Computed values

Q: What does HSE06 on r2SCAN geometries give for an O atom (bonded to 1 In, 1 Ga and 2 Zn at 1.91 to 2.17 Å) in amorphous InGaZnO4 of low density (5.24 g/cm³) (defect-free, quenched sample 6) (remark: such values missed their lab check; a learned potential made the glass; the sign means little, as η is near 1)?
A: The quadrupole coupling C_Q of ¹⁷O is 2.89 MHz.

Task: estimate the LAK on r2SCAN geometries result for an O atom (bonded to 1 Ga and 3 Zn; 2.58 Å from the defect) at an O vacancy holding one H (charge -1; as H on metal; the missing O was bonded to 4 Zn; nearest metals Zn at 1.6 Å, Zn at 1.8 Å, Zn at 1.9 Å, Zn at 2.1 Å and Zn at 2.9 Å) in amorphous GaZnO_x (Ga/Zn = 1/2) (remark: such values missed their lab check; a learned potential made the glass; it may ionize in a larger cell; metals trap two of the electrons, and in HSE06 such forms are almost never as stable as charge +1).
Answer: quadrupole coupling C_Q of ¹⁷O -3.20 MHz

Task: estimate the r²SCAN result for an O atom (of a hydroxyl; neighbours Zn at 1.98 Å (which has 4 O), Zn at 2.10 Å (5 O), Zn at 2.14 Å (5 O); H at 0.986 Å; 0.99 Å from the defect) at interstitial H (charge -1; as a hydroxyl; nearest metals Zn at 2.3 Å, Zn at 2.6 Å, Zn at 2.6 Å, Zn at 2.6 Å and Zn at 2.7 Å) in amorphous InZnO_x (In/Zn = 1/2) (remark: such values missed their lab check; a learned potential made the glass; it may ionize in a larger cell; metals trap two of the electrons, and in HSE06 such forms are almost never as stable as charge +1; the sign means little, as η is near 1).
Answer: quadrupole coupling C_Q of ¹⁷O -4.94 MHz and field-gradient asymmetry η 0.93

Q: What does r2SCAN with semicore states give for an O atom (bonded to 2 Ga and 1 Zn at 1.79 to 2.13 Å) in amorphous GaZnO_x (Ga/Zn = 5/1) (undefected host, quenched structure no. 2) (remark: such values missed their lab check; a learned potential made the glass)?
A: The quadrupole coupling C_Q of ¹⁷O is -5.05 MHz.

Q: What does r²SCAN give for an O atom (bonded to 3 In and 1 Ga; 2.84 Å from the defect) at an O vacancy (charge 0; the missing O was bonded to 1 In and 2 Ga; nearest metals Ga at 1.6 Å, Ga at 1.9 Å, In at 2.0 Å, Ga at 3.2 Å and In at 3.2 Å) in amorphous InGaO_x (In/Ga = 3/1) (remark: such values missed their lab check; a learned potential made the glass)?
A: The quadrupole coupling C_Q of ¹⁷O is -2.12 MHz and the field-gradient asymmetry η is 0.35.

Task: estimate the HSE06 on r2SCAN geometries result for an O atom (bonded to 2 In and 2 Zn; 3.50 Å from the defect) at an O vacancy (charge +2; the missing O was bonded to 2 In and 2 Zn; nearest metals Zn at 2.3 Å, In at 2.4 Å, Zn at 2.5 Å, In at 2.6 Å and Zn at 3.0 Å) in amorphous phase of In-Ga-Zn-O with 5:1:6 cation stoichiometry (remark: such values missed their lab check; a learned potential made the glass; the sign means little, as η is near 1).
Answer: quadrupole coupling C_Q of ¹⁷O -2.99 MHz

Task: estimate the LAK on r2SCAN geometries result for an O atom (bonded to 2 Ga and 1 Zn at 1.81 to 2.05 Å) in amorphous GaZnO_x (Ga/Zn = 2/1) (undefected host, quenched structure no. 2) (remark: such values missed their lab check; a learned potential made the glass).
Answer: quadrupole coupling C_Q of ¹⁷O -4.73 MHz

Task: estimate the LAK on r2SCAN geometries result for an O atom (bonded to 3 Ga; 2.51 Å from the defect) at an O vacancy (charge +2; the missing O was bonded to 4 Ga; nearest metals Ga at 2.1 Å, Ga at 2.2 Å, Ga at 2.3 Å, Ga at 2.4 Å and Ga at 3.3 Å) in Ga₂O₃ in the amorphous state (remark: such values missed their lab check; a learned potential made the glass).
Answer: quadrupole coupling C_Q of ¹⁷O 5.52 MHz